crystal	system	method	remark	E_pot − E_pot(slab at rest, projectile at ∞) [eV]
Si(111), with one H on each top Si atom, after 7.8 exchanges per nm² of H for F	one impact of a neutral 50 eV Ar atom, incident along the normal, aimed at a point 0.1 Å from the highest Si atom, on a line that passes 0.10 Å from F 1.6 Å above the top and 0.10 Å from Si at the top, slab at 0 K, at the moment of the greatest force on the projectile	DFT-r2SCAN	not checked against measurements; one trajectory, not a mean	23.20